First-principles data

| crystal | space group | system | method | remark | result |
|---|---|---|---|---|---|
| monoclinic Hf₃Zr₂S₉Se | Cm, no. 8 | As_S center (site 4 of 9), 1 of 18 replaced | optB88-vdW | doubtful: it includes the strain energy of another functional's geometry | substitution energy 2.77 eV |
| (112̄0) rhombohedral InAlO₃ surface | R3m, no. 160 | 6.5 Å thin film | PBEsol | - | average nearest-neighbor distance ⟨d_NN⟩ 1.878 angstrom; geometric slab thickness excluding atomic radii 6.321 angstrom; smallest interatomic separation 1.726 angstrom |
| (001) B1 lanthanum arsenide surface | - | 15.3 Å thin film | PBEsol | - | average nearest-neighbor distance ⟨d_NN⟩ 3.011 angstrom; geometric slab thickness excluding atomic radii 12.16 angstrom; smallest interatomic separation 2.971 angstrom |
| tetragonal ZrCuSi₂ | P4/nmm, no. 129 | - | PBE | - | mean density of states in a window of roughly ±0.2 eV centred on E_F 0.407 states/eV per atom |